Simulation summary

[HSE] Rb3Lu(PO4)2 (space group P-3m1): computed E_gap = 6.53 eV
[r2SCAN+U] NaMn₃O₆ (space group Cmcm, #63): computed E_gap = 1.41 eV
[r²SCAN] LiPrPtSn (space group Pnnm, #58) (remark: 4f levels left out): computed E_gap = 0.00 eV
[r2SCAN+U] LiNi₄O₅ (space group I4/m, #87): computed E_gap = 0.00 eV